Compound & Space group & Functional & Electron effective mass [m_0] \\
\hline
NaCrVO5 & C2/c & r2SCAN+U & 0.31 \\
LuBi2O4Cl & P4/mmm & DFT (r2SCAN) & 0.29 \\
Ba2GdTaO6 & Fm-3m & DFT (r2SCAN) & 0.62 \\
K2HoWO4(PO4) & Ibca & DFT (r2SCAN) & 4.50 \\
elemental sulfur & Cc & r2SCAN+rVV10 & 1.40 \\
CsCuGeF6 & C2 & DFT (r2SCAN) & 0.70 \\
C10H18N4O3 & Cmcm & r2SCAN+rVV10 & 4.80 \\
Na2TmYTe4 & P2/m & r2SCAN+rVV10 & 0.49 \\
vanadium(II) phosphate & P2_1/c & r2SCAN+U & 0.58 \\
Cs2TlBr3 & C2/m & r2SCAN+rVV10 & 0.67 \\
Bi3InMo2O12 & C2/c & DFT (r2SCAN) & 3.20 \\
C4H16N10O6Se & P-1 & r2SCAN+rVV10 & 1.50 \\
CsPbBr2Cl & Cmcm & r2SCAN+rVV10 & 0.72 \\
LiGaP2Se6 & P-31c & r2SCAN+rVV10 & 0.24 \\
LiScPu2O8 & Cmmm & DFT (r2SCAN) & 2.80 \\
Li6NiBr8 & Fm-3m & r2SCAN+U & 4.10 \\
Na3ZnIn3Cl8 & R-3m & r2SCAN+rVV10 & 0.65 \\
K3SmAc2Te6 & C2/m & r2SCAN+rVV10 & 0.51 \\
Ta2MoO6 & P-31m & r2SCAN+U & 1.40 \\
SrCaCuO3 & Imm2 & DFT (r2SCAN) & 1.80 \\
Y3Fe2Ga3O12 garnet & - & r2SCAN+U & 13.00 \\
defect chalcopyrite ZnGa2S4 & I-4 & DFT (r2SCAN) & 0.26 \\
CaSnN2 & R-3m & DFT (r2SCAN) & 0.21 \\
RbTlHg2Se4 & I222 & r2SCAN+rVV10 & 0.32 \\